Within BLYP, Ti2FeIr2PdZnGa [I212121, #24] (remark: doubtful: it includes the strain energy of another functional's geometry) is found to have an energy of mixing ΔE_mix (reference states: Ti2FeIr2PdZn2 and Ti2FeIr2PdGa2, both in space group P-4m2) of -11.92 meV per atom.